compound & space group & system & method & remark & result \\
\hline
intermetallic Au$_4$Ag$_2$Sn$_3$ & #12 & - & vdW-DF-cx & doubtful: it relaxed to a cell whose proportions differ from the given one's by over 8% & electronic density of states near the Fermi level (within about 0.2 eV) 0.307 states/eV per atom \\
cobalt palladium nickel silicide (CoPdNi$_2$Si$_4$) & #6 & +3% (001) biaxial strain, out-of-plane dimension fixed & MS-B86bl & - & electronic density of states near the Fermi level (within about 0.2 eV) 0.271 states/eV per atom; strain energy per atom 27.64 meV/atom; mean in-plane stress σ$_∥$ (positive = tensile) 11.00 GPa \\
cobalt nickel silicide (CoNi$_2$Si$_4$) & #166 & with the lattice vectors of CoNi$_2$Ge$_4$ & r²SCAN & - & electronic density of states near the Fermi level (within about 0.2 eV) 0.427 states/eV per atom \\
VReS2Se2 & P-6m2, no. 187 & - & HSE & - & electronic density of states near the Fermi level (within about 0.2 eV) 0.283 states/eV per atom; spin polarization ratio near the Fermi energy 99.54 %; maximum site-projected spin moment 1.391 Bohr magnetons \\
intermetallic Fe$_3$Zn & #139 & - & r²SCAN & doubtful: it relaxed to a cell whose proportions differ from the given one's by over 8% & electronic density of states near the Fermi level (within about 0.2 eV) 0.665 states/eV per atom; Fermi-surface average of v$_F$ 3.918 10⁵ m/s; spin polarization ratio near the Fermi energy -60.92 %; maximum site-projected spin moment 2.777 Bohr magnetons; ΔE relative to Fm-3m -3.52 meV/atom \\
PdPt4Ni3 & I4/mmm & - & GGA-PBEsol & - & electronic density of states near the Fermi level (within about 0.2 eV) 1.527 states/eV per atom; spin polarization ratio near the Fermi energy -31.74 %; G$_{Hill}$ 94.99 GPa; Young's modulus E in the Hill approximation 252.4 GPa; C$_{11}$ 345.4 GPa; C$_{12}$ 216.8 GPa \\
V4AlB5 & Amm2 & at 4.5 GPa & LDA (VWN) & - & electronic density of states near the Fermi level (within about 0.2 eV) 0.463 states/eV per atom \\
SrRh2O6 & P-31m & - & TM & doubtful: the average over energy may be far from the value at the Fermi level itself, and can even change the other way & electronic density of states near the Fermi level (within about 0.2 eV) 0.715 states/eV per atom \\
CdZnO2 & I41/amd & at 2.5 GPa & GGA-PBEsol & - & electronic density of states near the Fermi level (within about 0.2 eV) 0.114 states/eV per atom \\
TaCoPd6 & P-6m2 & - & HSE & doubtful: the run may have ended in a false, metastable or unconverged electronic or spin state & electronic density of states near the Fermi level (within about 0.2 eV) 0.426 states/eV per atom; spin polarization ratio near the Fermi energy -44.97 % \\
scandium iron nitride (Sc$_3$FeN) & #221 & - & LDA+SOC & - & electronic density of states near the Fermi level (within about 0.2 eV) 1.182 states/eV per atom; maximum site-projected spin moment 2.109 Bohr magnetons \\
intermetallic TiNb$_5$NiPt & #25 & ε$_{biax}$ = +1.5% in the (100) plane & GGA-PBEsol & - & electronic density of states near the Fermi level (within about 0.2 eV) 0.834 states/eV per atom; strain energy per atom 9.224 meV/atom; mean in-plane stress σ$_∥$ (positive = tensile) 5.968 GPa \\
intermetallic FePt$_4$Ni$_4$ & #139 & uniaxial strain ε = -2.4% along [100] & vdW-DF2 & - & electronic density of states near the Fermi level (within about 0.2 eV) 0.967 states/eV per atom; spin polarization ratio near the Fermi energy -19.45 %; maximum site-projected spin moment 2.834 Bohr magnetons \\
tantalum vanadium molybdenum oxide (TaV$_2$MoO$_6$) & #146 & ε$_{biax}$ = +1.6% in the (0001) plane & LDA & - & electronic density of states near the Fermi level (within about 0.2 eV) 0.645 states/eV per atom; spin polarization ratio near the Fermi energy 76.29 %; maximum site-projected spin moment 1.540 Bohr magnetons \\
AuCu2Al & P4/mmm & - & LAK & - & electronic density of states near the Fermi level (within about 0.2 eV) 0.282 states/eV per atom; Fermi-surface average of v$_F$ 11.15 10⁵ m/s \\
intermetallic Nb$_2$Mo$_5$ & #12 & ε$_{biax}$ = -3% in the (001) plane & HISS & - & electronic density of states near the Fermi level (within about 0.2 eV) 0.384 states/eV per atom; strain energy per atom 47.94 meV/atom; mean in-plane stress σ$_∥$ (positive = tensile) -16.43 GPa \\